Simulation summary

Crystal & Space group & Case & Method & E$_{vac}$ − E$_F$ [eV] \\
\hline
IrPt$_8$(001) & I4/mmm & 3.9 Å thick & LDA & 5.83 \\